First-principles data

[PBE0-D3(BJ)//ωB97X-D3(BJ)] reactant complex for gas-phase oxidative addition of SiH2Cl2 to Ru(CO)4 to give RuH(SiHCl2)(CO)4, singlet (remark: not checked against measurements): H(298 K) − ΣH(free reactants, 298 K) = -30.4 kJ/mol
[rev-vdW-DF2//r2SCAN+rVV10] α-cristobalite SiO2(101) with 4.9 F per nm², etch step (*O)3SiF + COF2(g) → (*O)2SiF2 + *OCOF (COF2 breaking the Si-O back bond), 1.63 nm² cell (remark: not checked against measurements): energy change on adsorption of the intact reactant (negative if bound) = -0.24 eV, ΔE (separated reactants → product) = 0.34 eV, net energy change from non-interacting reactants to product at the preferred site among those tested = 0.28 eV
[DFT-r2SCAN] bcc Mo Σ5 (310)[001] symmetrical tilt grain boundary with Ag impurity, substituting for Mo 2.1 Å from the boundary plane, one solute atom per 0.78 nm² (remark: this method missed its lab check): solute segregation energy, referenced to a substitutional site in bulk Mo (negative values favour segregation) = -0.50 eV
[r2SCAN+rVV10] initially bare Si(111), with adatoms and rest atoms (2×2), after adsorbing 1.3 H per nm², 1.53 nm² cell: broken backbonds per supercell = 0.0
[DFT-PBEsol] CoW2B2 (Immm, #71), r2SCAN structure, axes a < b < c: vF (Fermi-surface average) = 4.14 ×10⁵ m/s
[optB86b-vdW on r2SCAN geometries] Ir (Fm-3m, #225), Fe_Ir center: Fe site moment, m(Fe) = 2.29 μB
[HSE06 ΔSCF on r2SCAN+rVV10 geometries] amorphous InGaZnO4 with 6.9 OH per nm², surface O atom (bonded to Ga, and to Mo of the adsorbate; 0.3 Å above the adsorbate-free surface's top heavy atom) beside the adsorbed product of the step O-MoO2Cl* + H2O → O-MoO2(OH)* + HCl (earlier: MoO2Cl2 binds at O-H and loses Cl as HCl), coverage 0.86 per nm² (remark: its lab check passed, but had no case like this; one small patch, and a learned potential made the glass; the surface is metastable, as it has a lower form; the product may have lower forms): O 1s binding energy (referenced to the vacuum level of the adsorbate-free surface, calibrated to one measured line) = 536.59 eV, O 1s relative binding energy (substrate line set to zero) = 2.05 eV
[harmonic transition-state theory on optB88-vdW//rev-vdW-DF2] the reaction Rh(EtCp)(chd)* → Rh(cyclo[C(CHCH3)CHCHCHCH])(chd)* + H* on Rh(111) precovered with 10.2 H per nm², 1.57 nm² cell, chd: 1,3-cyclohexadiene (remark: the same calculation in rev-vdW-DF2 missed its lab check on clean surfaces' barriers; any barrier to entering the layer is left out; may be too fast, as any rise to the separated fragments isn't counted): log10 of the reactive uptake coefficient at 300 °C, excluding site blocking by the layer = 0.0
[RPBE ΔSCF on r2SCAN+rVV10 geometries] pristine ruthenium (0001) substrate, Cl atom (bonded to Si, and to Ru of the surface; one of 2 alike) of intact adsorbed Si(nPr)Cl3, coverage 0.99 per nm² (remark: its lab check passed, but had no case like this; at best metastable, as a reacted form is lower): Cl 2p3/2 XPS peak position on a Fermi-referenced binding-energy scale calibrated with one measured line = 200.31 eV
[rev-vdW-DF2] hydroxylated α-Al2O3(0001), with 15.3 bridging OH per nm², band of the bend of OH bonded to two Al (the highest in wavenumber of 5 such; one mode per cell) at the reacting site after the step O-H* + MoCl5 → O-MoCl4* + HCl, 1.4 nm² cell (remark: such values missed their lab check in r2SCAN+rVV10; the product may have lower forms): harmonic normal-mode frequency = 955 cm⁻¹
[DD-r2SCAN] monoclinic HfO2 (P2_1/c, #14), Ti_Hf-H_i, in its lowest form at each charge (remark: not checked against measurements): Ω_rel at q = 0 = -2.1 Å^3
[harmonic transition-state theory on RPBE//rev-vdW-DF2] reaction Al(dmap)(CH3)2* → Al(dmap)(CH3)* + CH3* on Cu(111), dmap: 1-dimethylamino-2-propoxide (remark: the reactant is unbound in this method, so this means little): log10 of the forward rate coefficient in s⁻¹ at 200 °C = 2.1, log10 of the forward rate coefficient in s⁻¹ at 300 °C = 3.8, log10 of the forward rate coefficient in s⁻¹ at 400 °C = 5.0
[LAK on r2SCAN geometries] amorphous indium gallium zinc oxide with an atomic ratio of In:Ga:Zn = 1:3:6, O atom (bonded to 1 In and 3 Zn at 1.96 to 2.23 Å), defect-free, quenched sample 2 (remark: such values missed their lab check; a learned potential made the glass): C_Q (e²qQ/h) of ¹⁷O = -2.68 MHz
[HISS] interstitial hydrogen close to the interface of a HfO2/SiO2 bilayer on (001)-oriented Si0.5Ge0.5 biaxially strained to the Si lattice constant, 3.0 Å into the amorphous SiO2 from interface 2, the first interface of SiO2 with HfO2, bonded to 1 O at charge +1, bonded to 1 Si at charge -1, Fermi level at the VBM of Si0.5Ge0.5, against H2 molecules (remark: one site in one model; not checked against measurements): defect formation energy in charge state -1 = 0.93 eV
[RPBE at r2SCAN's lattice] rock-salt MgO, C_O center, charge -2, Oh symmetry, local vibrational mode: the only one, 3-fold degenerate (remark: its lab check passed, but had no case like this): mode frequency (harmonic) = 782 cm⁻¹
[ωB97X-D3(BJ)] the reactant complex of the gas-phase abstraction Ni(EtCp)2 + H → Ni(cyclo[C(CHCH3)CHCHCHCH])(EtCp) + H2, doublet: ΔS(298 K, 1 bar) relative to separated reactants = -115.1 J/(mol K), length of the extra nickel-hydrogen bond connecting the two reaction partners = 1.43 Å, Mayer bond order of the additional Ni–H bond between the two reactants = 0.88, sum of Hirshfeld atomic charges Σq over the fragment from reactant 1 = 0.03 e, spin density summed over the first reactant's atoms = 1.04